DFT results

SrGe<sub>2</sub>P<sub>2</sub> (space group R-3m, No. 166), S dopant on a P site, 1 out of 14 | HSE06 (remark: doubtful: it includes the strain energy of another functional's geometry) | substitution energy: -0.10 eV
Fe5Pt4Ni7 (space group Pmmm), Al substituting for Fe (site 2 of 3), 20% Al | AM05 | density of states within about 0.4 eV of the Fermi level: 0.912 states/eV per atom | spin polarisation near the Fermi level: -52.08 % | net spin moment of the cell: 17.39 μB | largest spin moment on one atom: 3.031 μB
Au4CuInSn6 (space group P1), neutral Sn vacancy (next to 3 Au and 1 Cu), 24-atom cell | PBEsol | density of states within about 0.4 eV of the Fermi level: 0.411 states/eV per atom
AgCu3Al6 (space group P3m1), Pb substituting for Al (site 2 of 6), 1 in 18 | PBEsol | substitution energy: 1.18 eV
AlZnNi<sub>4</sub>Zr<sub>2</sub>(10-10) surface (space group P-3m1, No. 164), 7.0 Å thin film | PBEsol | density of states within about 0.2 eV of the Fermi level: 0.666 states/eV per atom
K5AgO2Cl2 (space group Cmmm), neutral K vacancy (14-fold site), 30-atom cell | PBEsol | computed widest gap near the Fermi level: 2.022 eV | computed gap between filled and empty levels: 0.000 eV
W<sub>3</sub>TaS<sub>7</sub>Se (space group Pm, No. 6) | BEEF-vdW | density of states within about 0.4 eV of the Fermi level: 0.273 states/eV per atom
SrHfO<sub>3</sub> (strontium hafnate) (space group Cmcm, No. 63), Mg dopant on a Sr site (4-fold site), 1 out of 8 | PET-OMat-S+D3(BJ) (machine-learned potential) | substitution energy: 2.10 eV
Al<sub>2</sub>Ga<sub>2</sub>P<sub>3</sub>As (space group P3m1, No. 156), neutral Al monovacancy (next to 4 P), vs. pure elements, 32 atoms/cell | r2SCAN | defect formation energy: 5.10 eV
ScSbSe2Te (space group Cm), sheet, 2 layers | rVV10 (remark: doubtful) | electron affinity: 4.68 eV
SnRh<sub>8</sub>(001) surface (space group I4/mmm, No. 139), 5.8 Å thin film | HSEsol (remark: doubtful: the k-mesh, or the interpolation on it, may be too coarse) | density of states within about 0.2 eV of the Fermi level: 0.977 states/eV per atom
CdZn2STe2 (space group P3m1) | PBEsol (remark: without LO-TO splitting) | top optical phonon: 296 cm⁻¹